Computed values

Formula, Symmetry, System, Functional, Remark, Theoretical Eg [eV], expt.
C6H14N8NiO2, P21/c, at 4 GPa, r2SCANh, -, 2.37, -
Mg2CrN3, C2/c, -, HSE06 hybrid DFT, -, 1.24, -
InTaO₄ (indium tantalate), "Cmcm, #63", -0.8% biaxial strain in the (001) plane, optB88-vdW, -, 2.73, -
B₂GaO₆Y, "R-3, #148", -, HSE12s, -, 7.39, -
C3F6, P-1, -, HSE06+D3(BJ), -, 6.75, -
ZnGeAs₂ (zinc germanium arsenide), "Aem2, #39", -, GGA-PBEsol, -, 0.00, ZnGeAs2 (I-42d): band gap 1.15 eV
cotunnite HfO2, Pnma, +2% uniaxial strain along [010], QSGW, -, 5.96, unstrained HfO2 (phase not stated): band gap 5.68 eV (approximate value)
Fe₃Mn₂Tl₄, "P-3m1, #164", at 12 GPa, HSE06 hybrid DFT, -, 0.00, -
AgMnS2, R3m, on the lattice of AgMnSe2, OFR2, -, 0.00, -
Ag2FeGeSe4, Pmn21, -, HSE06 hybrid DFT, not the ground state, 1.13, -
Pb₄Se₂SnTe₃, "R-3m, #166", -, GW (G0W0 from r2SCAN), -, 0.66, -
CoGe₂Ir₂PtSi₆, "Pm, #6", -2% biaxial strain in the (001) plane, HISS+SOC, -, 0.00, -
S₁₁SeTa₄, "Pm, #6", -1% biaxial strain in the (010) plane, HSE06+D3(BJ), -, 0.50, -
Fe₄Si₄U, "I4/m, #87", +1.2% biaxial strain in the (001) plane, PBEsol+SOC, not the ground state, 0.00, -
C₆H₇ClO₃, "P1, #1", -, TPSSh, -, 6.31, -
Ba2Ca2LiZn, Amm2, -, BEEF-vdW, -, 0.00, -
TiSn2S5Se, Cm, -, DFT-LDA, doubtful: the gap is so narrow that the bands may be crossed or inverted, 0.06, -
F₆MgMo, "P-31c, #163", "+1.6% biaxial strain in the (0001) plane, other dimensions held", HSE06 hybrid DFT, -, 2.22, -
ScSb3Se4Te2, -, sheet, HSE06 hybrid DFT, -, 1.34, -
Mo₃Te₄, "R-3, #148", "+2% uniaxial strain along [0001], other dimensions held", r2SCAN+D3(BJ)-ATM, -, 0.00, "unstrained Mo3Te4 (hR15, R-3): band gap 0 eV (a metal, no gap)"
GeHfMg₂O₆, "R3, #146", "+3.6% uniaxial strain along [0001], other dimensions held", GGA-PBEsol, -, 3.72, -
AsGa₂O₇PZn, "R3, #146", -, HSE06 hybrid DFT, -, 4.02, -
AgCu₂Ru, "P2/m, #10", "+3.6% biaxial strain in the (001) plane, other dimensions held", OFR2, -, 0.00, -
Ag₂Al₂S₃Te, "C2, #5", -, evGW0@r2SCAN, -, 2.91, -
O₆Pb₂SnTi, "Fm-3m, #225", -, HSE06 hybrid DFT, -, 3.76, -
Ag₄La₅Sn, "P4/mmm, #123", +2.25% shear strain between [110] and [001], HSE06 hybrid DFT, -, 0.00, -
C₁₂H₁₀Br₂ZnN₂O₄, "P-1, #2", on the lattice of C12H10Cl2ZnN2O4, GW (G0W0 from r2SCAN), -, 4.32, -
SiSn, F-43m, "+1.5% biaxial strain in the (111) plane, other dimensions held", HSE06 hybrid DFT, -, 0.85, -
CsAu, Pm-3m, at 8 GPa, GW (G0W0 from PBE), -, 1.09, "CsAu (CsCl type, Pm-3m) at ambient pressure: optical gap 2.6 eV (298 K)"
C₅FeS₅, "C2/c, #15", -, TPSSh, -, 2.66, -
Nb8CuNi3Al12, R-3m, -, HSE06 hybrid DFT, -, 0.00, -
As₃GaIn₅Sb₃, "Pmm2, #25", on the lattice of GaIn5P3Sb3, r2SCAN meta-GGA, doubtful: so small a gap may close between the k-points, 0.07, -